Simulation summary

Within r2SCAN+rVV10, Bi4Ir (R-3m, no. 166) is found to have a NN Ir–Bi separation of 2.81 angstrom.
Within r2SCAN, Ga2YSb (P4/mmm, no. 123) is found to have a NN Ga–Sb separation of 3.12 angstrom and a NN Y–Ga separation of 3.12 angstrom.
Within r2SCAN, SrRhPdSn2 (I-4m2) is found to have a NN Pd–Sn separation of 2.63 angstrom, a NN Rh–Sn separation of 2.63 angstrom and a NN Sr–Sn separation of 3.58 angstrom.
Within r2SCAN+rVV10, BiAgSBr2 (Cmcm, no. 63) is found to have a NN Ag–S separation of 2.52 angstrom, a NN Bi–S separation of 2.67 angstrom and a NN Bi–Br separation of 2.96 angstrom.
Th2NaP3 (Immm, no. 71) was studied in r2SCAN+rVV10, where its NN Th–P separation equals 2.87 angstrom and its NN Na–P separation equals 2.88 angstrom.
Within r2SCAN+rVV10, K4InI5 (R-3m) is found to have a NN In–I separation of 3.49 angstrom and a NN K–I separation of 3.49 angstrom.
GaCsCl4 (Pnma, no. 62) was studied in r2SCAN+rVV10, where its NN Ga–Cl separation equals 2.17 angstrom and its NN Cs–Cl separation equals 3.52 angstrom.
PdNb6Ta (Pm-3, no. 200) was studied in r2SCAN, where its dNN(Nb–Nb) equals 2.61 angstrom, its NN Nb–Pd separation equals 2.92 angstrom and its NN Ta–Nb separation equals 2.92 angstrom.
Within r2SCAN+rVV10, Bi3La4Sr2O2 (I4/mmm, no. 139) is found to have a NN La–O separation of 2.51 angstrom, a NN Sr–O separation of 2.56 angstrom, a NN La–Bi separation of 3.32 angstrom and a NN Sr–Bi separation of 3.45 angstrom.
Ga4Pd3NiLa2 (P-4m2, no. 115) was studied in r2SCAN, where its NN Ni–Ga separation equals 2.47 angstrom, its NN Pd–Ga separation equals 2.47 angstrom and its NN La–Ni separation equals 3.26 angstrom.
Within r2SCAN+rVV10, Bi5SrO9 (P1, no. 1) is found to have a NN Bi–O separation of 2.04 angstrom and a NN Sr–O separation of 2.47 angstrom.
Within r2SCAN, tetragonal Ru2Si3 is found to have a NN Ru–Si separation of 2.30 angstrom.
Bi2La4SbTe (P2/m, no. 10) was studied in r2SCAN+rVV10, where its NN La–Sb separation equals 3.26 angstrom, its NN La–Bi separation equals 3.27 angstrom and its NN La–Te separation equals 3.29 angstrom.
AuCuPdNi (I-4m2, no. 119) was studied in r2SCAN, where its NN Ni–Au separation equals 2.65 angstrom, its NN Ni–Pd separation equals 2.65 angstrom and its NN Pd–Cu separation equals 2.65 angstrom.
Within r2SCAN, Ag5MgCa (I-4m2, no. 119) is found to have a NN Mg–Ag separation of 2.70 angstrom, a dNN(Ag–Ag) of 2.80 angstrom and a NN Ca–Ag separation of 3.08 angstrom.
Rb3Bi2PaO9 (P-3m1) was studied in r2SCAN, where its NN Bi–O separation equals 2.12 angstrom, its NN Pa–O separation equals 2.16 angstrom and its NN Rb–O separation equals 2.99 angstrom.
Within r2SCAN, Sc5Te (P4/mmm, no. 123) is found to have a NN Sc–Te separation of 3.11 angstrom and a dNN(Sc–Sc) of 3.12 angstrom.
C7H13Cl2N3OPt (P-1, no. 2) was studied in r2SCAN+rVV10, where its NN H–O separation equals 0.97 angstrom, its NN N–H separation equals 1.02 angstrom, its NN H–C separation equals 1.08 angstrom, its NN N–C separation equals 1.35 angstrom, its NN N–Pt separation equals 1.93 angstrom and its NN H–Cl separation equals 2.09 angstrom.
Al3Mn2V (P4mm, no. 99) was studied in r2SCAN, where its NN V–Mn separation equals 2.55 angstrom and its NN Mn–Al separation equals 2.60 angstrom.
Within r2SCAN, MgSnSi2O6 (C2/c) is found to have a NN Si–O separation of 1.60 angstrom, a NN Mg–O separation of 1.95 angstrom and a NN Sn–O separation of 2.13 angstrom.
Within r2SCAN+U, manaksite (MnNaKSi4O10) is found to have a NN Si–O separation of 1.58 angstrom, a NN Mn–O separation of 2.08 angstrom, a NN Na–O separation of 2.39 angstrom and a NN K–O separation of 2.74 angstrom.
CoHgBr4 (P-42c, no. 112) was studied in r2SCAN+U+rVV10, where its NN Co–Br separation equals 2.42 angstrom and its NN Hg–Br separation equals 2.64 angstrom.
CaAsO2I (P21/m, no. 11) was studied in r2SCAN, where its NN As–O separation equals 1.77 angstrom, its NN Ca–O separation equals 2.34 angstrom and its NN Ca–I separation equals 3.23 angstrom.
Within r2SCAN+rVV10, Tl5AgBr2Cl4 (Amm2) is found to have a NN Ag–Cl separation of 2.55 angstrom, a NN Tl–Cl separation of 3.04 angstrom and a NN Tl–Br separation of 3.22 angstrom.